Computed values

We ran BEEF-vdW on Ga2Al4Sb3As3 (space group I-42d) (compare: mixture) and found that its energy of formation ΔE_f at the BEEF-vdW level is -0.289 eV atom⁻¹, its σ(ΔE_f) over the BEEF-vdW ensemble is 0.139 eV atom⁻¹, its ensemble uncertainty of the reaction energy for formation from the competing phases is 10 meV/atom and its fraction of ensemble samples in which its formation from the competing phases is energetically favourable is 0.00 %.
We ran BEEF-vdW on Ni3SiH (space group R-3c) (compare: mixture) and found that its energy of formation ΔE_f at the BEEF-vdW level is -0.256 eV atom⁻¹, its σ(ΔE_f) over the BEEF-vdW ensemble is 0.100 eV atom⁻¹, its ensemble uncertainty of the reaction energy for formation from the competing phases is 21 meV/atom and its fraction of ensemble samples in which its formation from the competing phases is energetically favourable is 0.00 %.
We ran BEEF-vdW on Ca5Sm2Rh (space group R-3m) (compare: mixture) and found that its energy of formation ΔE_f at the BEEF-vdW level is -0.172 eV atom⁻¹, its σ(ΔE_f) over the BEEF-vdW ensemble is 0.060 eV atom⁻¹, its ensemble uncertainty of the reaction energy for formation from the competing phases is 23 meV/atom and its fraction of ensemble samples in which its formation from the competing phases is energetically favourable is 2 %.
We ran BEEF-vdW on BaTaO3 (space group Pm-3m) (compare: mixture) and found that its energy of formation ΔE_f at the BEEF-vdW level is -2.896 eV atom⁻¹, its σ(ΔE_f) over the BEEF-vdW ensemble is 0.313 eV atom⁻¹, its ensemble uncertainty of the reaction energy for formation from the competing phases is 48 meV/atom and its fraction of ensemble samples in which its formation from the competing phases is energetically favourable is 11 %.